{"formula": "CsCl-type PtAl", "xc": "v2-sregTM", "DOS within ~0.4 eV of EF [states/eV per atom]": 0.343}
{"formula": "Hf4RuRh3", "sg": "Amm2", "xc": "HSE06", "DOS within ~0.4 eV of EF [states/eV per atom]": 0.317}
{"formula": "ordered ScAs0.5Sb0.5", "sg": "R-3m", "xc": "r2SCAN", "DOS within ~0.4 eV of EF [states/eV per atom]": 0.169}
{"formula": "HfTiInGa", "sg": "P4mm", "xc": "HSE12s+SOC", "DOS within ~0.4 eV of EF [states/eV per atom]": 0.520}